First-principles data

When the band of the Si-O stretch of O bonded to Hf and Si (mixed with the symmetric N-C stretch of CH3 bonded to N; the lower in wavenumber of 2 such; one mode per cell) at the reacting site after the step Hf-O-H* + SiH(NMe2)3 → Hf-O-SiH(NMe2)2* + HNMe2 (earlier: HfCl4 binds at O-H and loses Cl as HCl, then H2O replaces the grafted group's Cl with OH, releasing HCl (three times)) on α-cristobalite SiO2(101) surface with 4.9 single silanol groups per nm² (slab model with a cell area of 1.6 nm²) is calculated with PBEsol (remark: not checked against measurements; the product may have lower forms; rough, from few k-points), the infrared intensity (per cell, summed over both in-plane directions) is 110 km/mol.